* Ru [P63/mmc], W on Ru's site at the coherent twin boundary on (10-12): PBEsol on r²SCAN geometries (remark: not checked against measurements) segregation energy (on the tighter site in the fault plane, negative if bound) 0.035 eV, segregation energy (on the lowest site near the fault, negative if bound) -0.256 eV